C replacing N in the TiN(001) / a-Al2O3 / TiN(001) stack with 5.2 O atoms per nm² in excess, electrode termination layer at interface 1, number of Ti neighbours = 5, sheet density 8.6×10¹³/cm² by r2SCAN (remark: one site in one model) → nearest-neighbor distance of the C atom, to Ti 2.070 Å, Bader charge of the C atom -1.74 e